At the DFT (r2SCAN) level, Mg2SrSb2O8 in P-3, #147 (with the lattice vectors of SrMg2P2O8) (remark: doubtful) shows a hole mass (harmonic mean over directions) of 5.041 m_e.

According to HLE17, AgBa2SbO6 in I4/m, #87 (uniaxially strained by +2.4% along [001], zero transverse strain) has a hole mass (harmonic mean over directions) of 3.409 m_e.

According to DFT (LDA), silica (SiO2) in P2_1, #4 (+1.5% [100]/[010] shear strain) has a hole mass (harmonic mean over directions) of 2.241 m_e, an energy relative to the unstrained cell of 0.214 meV/atom and a shear stress of 0.357 GPa.

At the DFT (r2SCAN) level, Ag2C2N2SeS in Pm shows a hole mass (harmonic mean over directions) of 0.629 m_e.

At the DFT (r2SCAN) level, Sr4As2ClBr in P-1, #2 (at 3 GPa) shows a hole mass (harmonic mean over directions) of 0.340 m_e.

According to r²SCAN+D3(BJ), CaSbSe3 in R-3, #148 has a hole mass (harmonic mean over directions) of 1.281 m_e.

According to TM, AlHfTaO6 in P42nm has a hole mass (harmonic mean over directions) of 1.900 m_e.

At the DFT-PBEsol level, Cs2ZrBr5Cl in I4mm (remark: doubtful) shows a hole mass (harmonic mean over directions) of 1.192 m_e.

According to N12-SX, CsRbCaFeH6 in P3m1 (remark: doubtful) has a hole mass (harmonic mean over directions) of 9.201 m_e.

At the DFT-PBEsol level, quadruple perovskite Bi2CdCs4Cl12 shows a hole mass (harmonic mean over directions) of 1.183 m_e.

According to LAK, tungsten trioxide (WO3) in P-42_1m, #113 (biaxial ε_∥ = +1%, (110) plane) (remark: doubtful) has a hole mass (harmonic mean over directions) of 1.675 m_e.

At the DFT (LDA) level, 2H-MoTe2 in P63/mmc (+0.75% biaxial strain in the (11-20) plane) shows a hole mass (harmonic mean over directions) of 1.554 m_e, an energy relative to the unstrained cell of 0.788 meV/atom and a mean in-plane stress, positive in tension of 0.724 GPa.

According to DFT (r2SCAN), Zr2La2Se7 in Fd-3m, #227 (remark: doubtful) has a hole mass (harmonic mean over directions) of 0.274 m_e.

At the BLYP+D3(BJ) level, Ga4Al3P3As4 in Imm2 shows a hole mass (harmonic mean over directions) of 0.233 m_e.

At the DFT (LDA) level, C2H18CdN2O12S2 in P-1, #2 (at 1 GPa) shows a hole mass (harmonic mean over directions) of 3.748 m_e.

At the DFT (r2SCAN) level, Lu2Pb2O5 in P4/mmm, #123 shows a hole mass (harmonic mean over directions) of 0.679 m_e.

According to rSCAN, SrBaGe4O6 in Amm2, #38 has a hole mass (harmonic mean over directions) of 0.485 m_e.

According to r²SCAN+SOC, InSbSe3 in P3m1, #156 has a hole mass (harmonic mean over directions) of 0.459 m_e.

According to DFT-PBEsol, GaAlPAs in P3m1 (+1.5% biaxial strain in the (0001) plane) has a hole mass (harmonic mean over directions) of 0.190 m_e, an energy relative to the unstrained cell of 4.896 meV/atom and a mean in-plane stress, positive in tension of 2.515 GPa.

According to DFT (r2SCAN), TaYMgBaO6 in F-43m, #216 has a hole mass (harmonic mean over directions) of 1.231 m_e.

At the DFT-PBEsol level, strontium orthostannate (Sr2SnO4) in P2_1/c, #14 (remark: doubtful) shows a hole mass (harmonic mean over directions) of 3.008 m_e.

According to r²SCAN+D3(BJ), C12H8AuN5O3 in C2, #5 (biaxial ε_∥ = -0.75%, (001) plane) (remark: doubtful) has a hole mass (harmonic mean over directions) of 2.232 m_e.

At the PBEsol+D3(BJ) level, PbLa2I2 in R-3m, #166 (+1% equibiaxial strain in (001), other strain components zero) shows a hole mass (harmonic mean over directions) of 0.581 m_e.

According to DFT (r2SCAN), zincblende cadmium sulfide (+2.25% [110]/[001] shear strain) has a hole mass (harmonic mean over directions) of 0.383 m_e, an energy relative to the unstrained cell of 1.035 meV/atom and a shear stress of 0.581 GPa. As measured, unstrained CdS (wurtzite, zincblende) has a hole mass of 0.8 m_e (300 K).

At the DFT-PBEsol level, SnPbK2O4 in P-6m2, #187 (remark: doubtful) shows a hole mass (harmonic mean over directions) of 8.969 m_e.

At the DFT-PBEsol level, Pb8SSe7 in P-6m2, #187 shows a hole mass (harmonic mean over directions) of 0.226 m_e.

According to DFT-PBEsol, Nb2O5 in C2/m (+1.12% shear strain between [100] and [010]) has a hole mass (harmonic mean over directions) of 1.170 m_e, an energy relative to the unstrained cell of 0.240 meV/atom and a shear stress of 0.397 GPa.

At the PBEsol+D3 level, gallium(III) sulfide (Ga2S3) in I4_1md, #109 shows a hole mass (harmonic mean over directions) of 0.683 m_e.

At the DFT-PBEsol level, InMnGaCl6 in P312 shows a hole mass (harmonic mean over directions) of 0.941 m_e, a largest spin moment on one atom of 4.382 μB, a magnetocrystalline anisotropy (positive for an easy axis) of 0.006 meV/atom, a magnetocrystalline anisotropy per volume (positive for an easy axis) of 0.034 MJ/m³ and an orbital moment of the most magnetic element of 0.004 μB.

At the DFT-PBEsol level, ScYO4 in Cm, #8 (biaxial ε_∥ = -0.5%, (001) plane) shows a hole mass (harmonic mean over directions) of 1.862 m_e, an energy relative to the unstrained cell of 0.563 meV/atom and a mean in-plane stress, positive in tension of -1.343 GPa.

At the DFT (LDA) level, Mg3Zn3SeTe5 in P3m1 shows a hole mass (harmonic mean over directions) of 0.337 m_e.

According to r²SCAN+SOC, TeCl in P-1 has a hole mass (harmonic mean over directions) of 2.038 m_e.